Crystal	Space group	Theory	Result
ordered K1.5Na0.5N2I	Cm	r²SCAN	calculated electronic band gap 0.0 eV
La5YSnSiC2	Immm	PET-MAD-S 1.6 (machine-learned potential)	Debye temperature ΘD from the average sound velocity 303.8 K